Calculated properties

C6H4ClNO (space group P2_1, no. 4), -1% (100) biaxial strain by CHGNet 0.3.0+D3(BJ) (machine-learned potential) (remark: doubtful: it relaxed to a cell whose proportions differ from the given one's by over 8%) -> V/N 10.8 Å^3/atom
FrCsPtH2 (space group P4/mmm, no. 123) by DD-r2SCANH -> calculated band-gap energy 2.63 eV
Mn2PtIn3 (space group P4/mmm, no. 123) by MACE-MPA-0 (machine-learned potential) -> C44 40.20 GPa, ν (Hill average) 0.330, longitudinal acoustic velocity (polycrystalline average) 3.374 km s⁻¹, polycrystalline shear wave velocity 1.702 km s⁻¹, θD^el 217.1 K
ScPb (space group Pnma) by GGA-PBEsol -> D(E) averaged from about 0.2 eV below to about 0.2 eV above EF 0.653 states/eV per atom, VRH shear modulus G 26.67 GPa, Young's modulus E in the Hill approximation 70.72 GPa, ν (Hill average) 0.326, longitudinal acoustic velocity (polycrystalline average) 3.477 km s⁻¹, polycrystalline shear wave velocity 1.768 km s⁻¹